DFT results

BeZnCuGaSe4 (I-4) by AM05 (remark: doubtful: it includes the strain energy of another functional's geometry) -> energy of mixing from Be2CuGaSe4 and Zn2CuGaSe4 in the I-42m structure -2.548 meV/atom